m-hafnium oxide, Co at an interstitial site, net spin 2 μB at charge +3 and 1 μB at charge +2
functional: DD-r2SCAN
remark: such values missed their lab check
FWHM at 0 K of the luminescence from electron capture by a centre of charge +3: 0.52 eV